Simulation summary

| formula | symmetry | theory | bulk modulus [GPa] |
|---|---|---|---|
| RhZn3 | I4/mmm | r2SCAN | 151 |
| MgCa₃S₄ | P4/mmm | r2SCAN | 64 |
| NiTi₆P₂ | P6̄2m | r2SCAN | 160 |
| WNb₃Se₂S₆ | Imm2 | r²SCAN+rVV10 | 51 |
| NbSeI₃ | C2/c | r²SCAN+rVV10 | 18 |
| Cr₄MnZnTe₈ | F4̄3m | r²SCAN+rVV10 | 59 |
| HgMg₃S₄ | P4̄3m | r2SCAN | 59 |
| Ga₄Rh₃Ru | P4/mmm | r2SCAN | 216 |